Calculations on ordered Ga$_{0.25}$Al$_{1.75}$NAs (R3m) with PET-OMAD-S (machine-learned potential) yield a lowest q = 0 optical phonon frequency ν$_{opt}$ (minus sign if imaginary) of 17.34 1/cm.
Calculations on ordered TiSnTe$_{1.5}$S$_{0.5}$Se$_2$ (P1) (+1.2% shear, axes [010] and [001]) with hybrid DFT (HSE06) yield a lowest q = 0 optical phonon frequency ν$_{opt}$ (minus sign if imaginary) of 30.45 1/cm.
With DFT-PBEsol, we obtain for B2 PdCu (Pm$\bar{3}$m) ((111) biaxial strain, ε = -1%) a lowest q = 0 optical phonon frequency ν$_{opt}$ (minus sign if imaginary) of 218.0 1/cm.
With rVV10, we obtain for TiSeTe (P$\bar{3}$m1) a lowest q = 0 optical phonon frequency ν$_{opt}$ (minus sign if imaginary) of 23.14 1/cm.
Calculations on TiFe$_2$Co$_2$Au (Imm2) (+2% biaxial strain in (001), no Poisson relaxation) with EAM (force field) yield a lowest q = 0 optical phonon frequency ν$_{opt}$ (minus sign if imaginary) of 70.15 1/cm.
With DFT-PBEsol, we obtain for CuSn4 (Ccce) a lowest q = 0 optical phonon frequency ν$_{opt}$ (minus sign if imaginary) of 35.15 1/cm.
With hybrid DFT (HSE06), we obtain for Sc$_2$RuIn (P4/mmm) (under an applied pressure of 3 GPa) a lowest q = 0 optical phonon frequency ν$_{opt}$ (minus sign if imaginary) of 119.0 1/cm.
With hybrid DFT (HSE06), we obtain for RbNaOsO$_4$ (I$\bar{4}$) a lowest q = 0 optical phonon frequency ν$_{opt}$ (minus sign if imaginary) of 76.53 1/cm.
With r2SCAN+D3(BJ)-ATM, we obtain for ordered K$_{0.5}$Li$_{0.5}$SnBr$_3$ (R3) a lowest q = 0 optical phonon frequency ν$_{opt}$ (minus sign if imaginary) of 31.11 1/cm, a one-third of the trace of the high-frequency dielectric tensor of 4.249 and a n$_∞$ (orientational average) of 2.061.
Calculations on BaSiF6 (R-3m) (+1% uniaxial strain along [0001]) with DFT-PBEsol yield a lowest q = 0 optical phonon frequency ν$_{opt}$ (minus sign if imaginary) of 21.60 1/cm.
Calculations on vacancy-ordered double perovskite Rb$_2$TiCl$_6$ (Fm$\bar{3}$m) with DFT-PBEsol yield a lowest q = 0 optical phonon frequency ν$_{opt}$ (minus sign if imaginary) of 42.89 1/cm.
With DFT-PBEsol, we obtain for LaTe$_2$ (C2/m) a lowest q = 0 optical phonon frequency ν$_{opt}$ (minus sign if imaginary) of 39.40 1/cm.
Calculations on NbW$_5$Mo$_2$ (I4/mmm) with DFT-PBEsol yield a lowest q = 0 optical phonon frequency ν$_{opt}$ (minus sign if imaginary) of 117.3 1/cm, a basal-plane resistivity due to electron-phonon scattering at 300 K of 4.369 μΩ cm, a 300 K lattice-scattering resistivity along c of 4.404 μΩ cm, an electron-phonon coupling constant λ of 0.246 and an electronic MFP λ$_e$ (T = 300 K) of 20.59 nm.
With r2SCAN+rVV10, we obtain for ZrMoSe$_3$Te (P3m1) ((0001) biaxial strain, ε = +0.5%) a lowest q = 0 optical phonon frequency ν$_{opt}$ (minus sign if imaginary) of 19.42 1/cm.
Calculations on Cu2SnTe3 (Imm2) (+1.6% biaxial strain in the (001) plane) with DFT (LDA) yield a lowest q = 0 optical phonon frequency ν$_{opt}$ (minus sign if imaginary) of 46.03 1/cm.
Calculations on Li$_2$MgPbSe$_3$S (P1) with DFT (r2SCAN) yield a lowest q = 0 optical phonon frequency ν$_{opt}$ (minus sign if imaginary) of 65.11 1/cm, a one-third of the trace of the high-frequency dielectric tensor of 5.821 and a n$_∞$ (orientational average) of 2.413.
Calculations on CuNb2S5O (P1) (+4.5% uniaxial strain along [010]) with DFT (r2SCAN) yield a lowest q = 0 optical phonon frequency ν$_{opt}$ (minus sign if imaginary) of 82.03 1/cm.
Calculations on RbGeSbBr6 (P312) with DFT (r2SCAN) yield a lowest q = 0 optical phonon frequency ν$_{opt}$ (minus sign if imaginary) of -62.54 1/cm, a one-third of the trace of the high-frequency dielectric tensor of 3.801 and a n$_∞$ (orientational average) of 1.950.
Calculations on Sb$_2$O$_5$ (Fdd2) ((001) biaxial strain, ε = -2%) with DFT-PBEsol yield a lowest q = 0 optical phonon frequency ν$_{opt}$ (minus sign if imaginary) of 85.24 1/cm, a one-third of the trace of the high-frequency dielectric tensor of 4.465 and a n$_∞$ (orientational average) of 2.113. As measured, unstrained Sb2O5 (phase not stated) has a refractive index of 2 (mean index).
Calculations on Ga2Al4N5P (P3m1) with DFT-PBEsol yield a lowest q = 0 optical phonon frequency ν$_{opt}$ (minus sign if imaginary) of 68.62 1/cm.
Calculations on Al$_3$As$_2$Sb (I$\bar{4}$m2) with DFT (r2SCAN) yield a lowest q = 0 optical phonon frequency ν$_{opt}$ (minus sign if imaginary) of 77.51 1/cm, a lattice thermal conductivity (κ$_{xx}$ + κ$_{yy}$ + κ$_{zz}$)/3 at 300 K of 47.63 W/(m K), a phonon thermal conductivity perpendicular to the c-axis at 300 K of 54.39 W/(m K) and a mean κ$_{lat}$ of the monoisotopic crystal at T = 300 K of 48.56 W/(m K).
Calculations on NbPd (Pmma) with DFT (r2SCAN) yield a lowest q = 0 optical phonon frequency ν$_{opt}$ (minus sign if imaginary) of 57.84 1/cm.
Calculations on WAs$_2$ (C2/m) (+3% strain applied along the [010] axis) with hybrid DFT (HSE06) yield a lowest q = 0 optical phonon frequency ν$_{opt}$ (minus sign if imaginary) of 121.9 1/cm.
With PET-MAD-S 1.6 (machine-learned potential), we obtain for Sc$_5$Ru (C2/m) a lowest q = 0 optical phonon frequency ν$_{opt}$ (minus sign if imaginary) of 99.58 1/cm.